First-principles data

POF (space group P21), +1.2% uniaxial strain along [001]; LDA; calculated direct band gap: 4.058 eV
KFeO3 (space group R-3, #148); PBEsol+DMFT; calculated band gap: 1.31 eV
LaMn2GeSi (space group I4mm); PET-OMat-S (machine-learned potential); Voigt–Reuss–Hill shear modulus: 58.96 GPa; VRH Young's modulus: 148.1 GPa; elastic tensor component C11: 163.8 GPa; elastic tensor component C12: 80.58 GPa; elastic tensor component C13: 75.89 GPa; elastic tensor component C33: 126.6 GPa
Mg7S5Se2 (space group R-3m, #166), (0001) biaxial strain, ε = -2.4%; LDA; me*: 0.31 m_0
VPt4Ge3 (space group I4/mmm, #139); GGA-PBEsol; net magnetization: 0.17 μB/atom
HfSiC2 (space group R3m, #160); SevenNet-0 (machine-learned potential); lowest ω_opt(Γ) (< 0 if imaginary): 24.27 cm^-1
CS2 (space group Pnma, #62); r²SCAN+rVV10; calculated band gap: 3.45 eV
AgHg2GaS4 (space group I-42m, #121); LDA (remark: doubtful: the gap is so narrow that the bands may be inverted); direction-averaged hole mass mh (harmonic mean): 0.136 m_0
LuTe (space group P-6m2, #187); HSE; ΔEf: -1.29 eV/atom
AlNiO3 (space group R3c, #161); r²SCAN (remark: doubtful: two programs disagree under PBEsol); spin polarisation of the electronic states near the Fermi level: 100 %
Au4Ag (space group I4/m, #87); SevenNet-l3i5 (machine-learned potential); ΔEf: -0.03 eV/atom
AsF3 (space group Ama2); r²SCAN+D3(BJ); strong optical absorption onset E_onset at 10 μm⁻¹: 6.209 eV; reflectivity at 589 nm: 5.153 %; n at 589 nm: 1.587; extinction coefficient k at 589 nm: 0.000; n at 193 nm: 2.485; extinction coefficient k at 193 nm: 0.563
CaIr2In2 (space group I4/mmm), +1% uniaxial strain along [001]; WC; calculated band gap: 0.00 eV
Ta4Ag (space group I4/m); GGA-PBEsol (remark: without LO-TO splitting); highest phonon wavenumber at q = 0 (without LO–TO splitting): 175 cm^-1
Co2SbO6 (space group P-31m, #162); r²SCAN-L; density of electronic states g(E) within roughly 0.2 eV on either side of the Fermi level: 0.522 states/eV per atom; spin polarisation of the electronic states near the Fermi level: -85.16 %; largest local magnetic moment (spin contribution): 0.290 Bohr magnetons
LaPd2Zn2 (space group I4/mmm, #139); HSE (remark: without LO-TO splitting); highest phonon wavenumber at q = 0 (without LO–TO splitting): 172 cm^-1
YMnGe2 (space group Cmcm, #63); MACE-MPA-0 (machine-learned potential) (remark: not the ground state); average volume per atom: 19.4 Å3/atom
Li2InAlSSe3 (space group P1, #1); PBE0; calculated direct band gap: 4.030 eV
perovskite-type Mn4C; r²SCAN (remark: doubtful; without LO-TO splitting); highest phonon wavenumber at q = 0 (without LO–TO splitting): 623 cm^-1
CoAu5In2Bi2 (space group P3m1), at 2 GPa; TPSS (remark: doubtful); density of electronic states g(E) within roughly 0.2 eV on either side of the Fermi level: 0.442 states/eV per atom
NpPSe (space group P4/nmm); GGA-PBEsol; calculated band gap: 0.00 eV
TeAsI (space group P21/m); LDA; me*: 0.22 m_0
CoCuInSb (space group P2/m, #10), uniaxially strained by -0.8% along [010]; r²SCAN; density of electronic states g(E) within roughly 0.2 eV on either side of the Fermi level: 0.492 states/eV per atom; ΔE vs. the undeformed cell: 0.518 meV/atom; σ_uniaxial (tensile > 0): -1.022 GPa
CsY2TlTe4 (space group P-6m2, #187), (0001) biaxial strain, ε = +2.4%; TASK; calculated band gap: 2.30 eV